Calculated properties

interstitial O in amorphous InGaZnO4, at a site where it rests at charge 0 as a peroxide ion, with O bonded to Ga at 1.95 Å, In at 2.29 Å, and O bonded to Ga at 1.90 Å, Zn at 1.97 Å | DD-PBE0 (remark: a learned potential made the glass; not checked against measurements, and a related check on crystals missed; a single hole may be bound too weakly; one site in one model) | (0/-) charge transition level below the CBM 0.62 eV | (-/2-) charge transition level below the CBM 1.89 eV | (0/-) charge transition level above the VBM 2.81 eV | (-/2-) charge transition level above the VBM 1.54 eV